| Formula | Space group | Method | Remark | net spin moment [Bohr magnetons per atom] |
|---|---|---|---|---|
| Al4 Co1 Ge2 Y2 | I4/mmm, tetragonal | DFT (r2SCAN) | - | 0.00 |
| BaBOF3 | P21/c | DFT (r2SCAN) | - | 0.00 |
| Ni1 Rh5 Ti2 | Pbam, orthorhombic | DFT (r2SCAN) | - | 0.00 |
| Co3 Cs1 O6 | C2/m, monoclinic | r2SCAN+U | - | 0.00 |
| monoclinic double perovskite strontium cobalt tungstate | - | r2SCAN+U | - | 0.00 |
| aluminum thiophosphate (AlPS4) | P-42c, tetragonal | r2SCAN+rVV10 | - | 0.00 |
| Fe1 Mg2 Nd1 O6 | Pc, monoclinic | r2SCAN+U | 4f moments left out | 0.00 |
| F2 Sr2 Te1 | I4/mmm, tetragonal | r2SCAN+rVV10 | - | 0.00 |
| γ-triphosphorus pentanitride | - | DFT (r2SCAN) | - | 0.00 |
| LiAsO3 | R3c | DFT (r2SCAN) | - | 0.00 |
| Ca2 Ce2 H9 | I4/mmm, tetragonal | DFT (r2SCAN) | the magnetic order is undecided | 0.00 |
| Al1 Ba1 La3 Mg1 O8 | Amm2, orthorhombic | hybrid DFT (HSE06) | - | 0.00 |
| Ge1 O3 Ti1 | R-3, rhombohedral | HSE06+D3 | - | 0.00 |
| Ge2 In1 La2 | P4/mbm, tetragonal | DFT (r2SCAN) | - | 0.00 |
| η-TiNi3 | - | DFT (r2SCAN) | - | 0.00 |
| chalcopyrite zinc germanium phosphide | I-42d, tetragonal | DFT (r2SCAN) | - | 0.00 |
| C2 O6 Sr1 Zn1 | R-3, rhombohedral | r2SCAN+rVV10 | - | 0.00 |
| N1 Zr3 | R-3c, rhombohedral | DFT (r2SCAN) | - | 0.00 |
| Al3 Fe3 Mn2 | Cm, monoclinic | DFT (r2SCAN) | - | 0.00 |
| Pt2 Si1 Y1 | Pnma, orthorhombic | DFT (r2SCAN) | - | 0.00 |
| ordered Hg0.5Cd0.5Te | R3m, rhombohedral | r2SCAN+rVV10 | - | 0.00 |
| Ba2 S3 | C2/m, monoclinic | r2SCAN+rVV10 | - | 0.00 |
| Co5 Ga1 Y5 | Cmcm, orthorhombic | DFT (r2SCAN) | - | 0.00 |
| Mo1 Re1 V2 | Fm-3m, cubic | DFT (r2SCAN) | - | 0.00 |
| Mn1 O6 Sm2 Ti1 | P21/c, monoclinic | r2SCAN+U | 4f moments left out | 0.00 |
| O8 Sc2 V3 | C2/m, monoclinic | DFT (r2SCAN) | - | 0.00 |
| antiperovskite Nd3SnN | Pm-3m, cubic | DFT (r2SCAN) | 4f moments left out | 0.00 |
| Fe2 Si3 Y3 | Cmcm, orthorhombic | DFT (r2SCAN) | - | 0.00 |
| antimony pentoxide (Sb2O5) | C2/c, monoclinic | r2SCAN+rVV10 | - | 0.00 |
| Zn4Se3S | I-42m | DFT (r2SCAN) | - | 0.00 |
| aluminum selenide (Al2Se3) | Cc, monoclinic | DFT (r2SCAN) | - | 0.00 |
| YCo2B6 | Immm | DFT (r2SCAN) | - | 0.00 |